Cd4ZnTe5 [I-4], neutral Zn interstitial, 30-atom cell, from the pure elements by PBEsol -> defect formation enthalpy ΔH$_f$ 1.60 eV
triclinic ZrSn$_3$S$_7$Se [P1], Se$_{\mathrm{i}}^{0}$ center, 24-atom simulation cell, with respect to the elemental phases by LDA (remark: doubtful: it includes the strain energy of another functional's geometry) -> defect formation enthalpy ΔH$_f$ 0.35 eV
BaMgZn2Ga2 [P-3m1], neutral Ba vacancy, 24-atom cell, from the pure elements by PET-OMat-S (machine-learned potential) -> defect formation enthalpy ΔH$_f$ 2.28 eV
tetragonal Sr$_3$Ca$_4$ [I4/mmm], V$_{\mathrm{Sr}}^{0}$ center (next to 6 Ca and 8 Sr), 35-site supercell, μ_Ca at the Ca-rich limit by PBEsol -> defect formation enthalpy ΔH$_f$ 0.97 eV
ScCu4P2 [P42/mnm], neutral P-on-Cu antisite, 28-atom cell, from the pure elements by optPBE-vdW (remark: doubtful: it includes the strain energy of another functional's geometry) -> defect formation enthalpy ΔH$_f$ 1.96 eV
Zr3CoAl3Sn2 [P31m], neutral Co-on-Sn antisite, 27-atom cell, from the pure elements by MACE-MPA-0 (machine-learned potential) -> defect formation enthalpy ΔH$_f$ -0.07 eV
trigonal ordered In$_{0.5}$Ga$_{1.5}$NAs [P3m1], V$_{\mathrm{As}}^{0}$ center (next to 3 Ga and 1 In), 32-atom simulation cell, with respect to the elemental phases by PET-OMat-S (machine-learned potential) -> defect formation enthalpy ΔH$_f$ -0.46 eV
ScPtZn [Cmcm], neutral Sc-on-Zn antisite, 36-atom cell, from the pure elements by PBEsol -> defect formation enthalpy ΔH$_f$ 0.12 eV
tetragonal LaZn$_2$GaGe [P4/nmm], V$_{\mathrm{Ga}}^{0}$ center, 40-atom simulation cell, with respect to the elemental phases by SevenNet-0 (machine-learned potential) -> defect formation enthalpy ΔH$_f$ 0.97 eV
monoclinic Ba$_2$SiS$_4$ [P2$_1$/m], Li$_{\mathrm{i}}^{0}$ center, 28-atom simulation cell, with respect to the elemental phases by WC (remark: doubtful: it includes the strain energy of another functional's geometry) -> defect formation enthalpy ΔH$_f$ 0.53 eV
MoRh2Zn [P4/mmm], neutral Mo-on-Zn antisite, 32-atom cell, from the pure elements by PBEsol -> defect formation enthalpy ΔH$_f$ 1.04 eV
AgMnBr3 [C2/m], neutral antisite Mn on the Ag sublattice (MnAg), 30-atom simulation cell, with respect to the elemental phases by rev-vdW-DF2 (remark: doubtful: it includes the strain energy of another functional's geometry) -> defect formation enthalpy ΔH$_f$ 0.87 eV
orthorhombic TaNiP [Pnma], V$_{\mathrm{Ta}}^{0}$ center, 24-atom simulation cell, with respect to the elemental phases by MACE-MPA-0 (machine-learned potential) -> defect formation enthalpy ΔH$_f$ 1.16 eV
orthorhombic Cs$_2$PdAuO$_4$ [Amm2], Pd$_{\mathrm{i}}^{0}$ center, 32-atom simulation cell, with respect to the elemental phases by HSE06 (remark: doubtful: it includes the strain energy of another functional's geometry) -> defect formation enthalpy ΔH$_f$ -0.37 eV
hexagonal Nb$_2$WAlC$_2$ [P6$_3$mc], Al$_{\mathrm{W}}^{0}$ center, 48-atom simulation cell, with respect to the elemental phases by r²SCAN -> defect formation enthalpy ΔH$_f$ 0.52 eV
tetragonal La$_8$SiSb$_5$ [I-4], V$_{\mathrm{La}}^{0}$ center (3-fold site), 28-atom simulation cell, with respect to the elemental phases by HSE06 (remark: doubtful: it includes the strain energy of another functional's geometry) -> defect formation enthalpy ΔH$_f$ 2.08 eV
monoclinic ordered Sn$_{0.6}$Si$_{0.4}$ [Cm], V$_{\mathrm{Si}}^{0}$ center (site 2 of 4), 30-site supercell, μ_Si at the Si-rich limit by SevenNet-l3i5 (machine-learned potential) -> defect formation enthalpy ΔH$_f$ 1.50 eV
tetragonal SrPdMnGe$_2$ [I-4m2], Mn$_{\mathrm{Pd}}^{0}$ center, 25-atom simulation cell, with respect to the elemental phases by MS2 (remark: doubtful: it includes the strain energy of another functional's geometry) -> defect formation enthalpy ΔH$_f$ 1.25 eV
tetragonal Pd$_{12}$Ag$_3$Cu [P4/mmm], V$_{\mathrm{Pd}}^{0}$ center (site 3 of 5), 32-atom simulation cell, with respect to the elemental phases by PET-OMat-S (machine-learned potential) -> defect formation enthalpy ΔH$_f$ 1.15 eV
tetragonal Sc$_3$PdAg$_2$ [P4/mmm], Pd$_{\mathrm{Sc}}^{0}$ center (14-fold site), 24-atom simulation cell, with respect to the elemental phases by optB88-vdW (remark: doubtful: it includes the strain energy of another functional's geometry) -> defect formation enthalpy ΔH$_f$ 0.11 eV
Cu6InGa [P-6m2], neutral In-on-Cu antisite (site 2 of 2), 24-atom cell, from the pure elements by r²SCAN -> defect formation enthalpy ΔH$_f$ 0.83 eV
monoclinic Ga$_5$AlAs$_2$Sb$_4$ [Pm], V$_{\mathrm{Ga}}^{0}$ center (site 1 of 5), 24-atom simulation cell, with respect to the elemental phases by PET-MAD-S 1.6 (machine-learned potential) -> defect formation enthalpy ΔH$_f$ 2.49 eV
tetragonal Sc$_8$SnSb$_5$ [I-4], N$_{\mathrm{i}}^{0}$ center, 28-atom simulation cell, with respect to the elemental phases by LDA (remark: doubtful: it includes the strain energy of another functional's geometry) -> defect formation enthalpy ΔH$_f$ -1.33 eV
Ag2CuSn [P4/mmm], neutral Cu-on-Sn antisite, 32-atom cell, from the pure elements by r2SCAN+SOC (remark: doubtful) -> defect formation enthalpy ΔH$_f$ 0.13 eV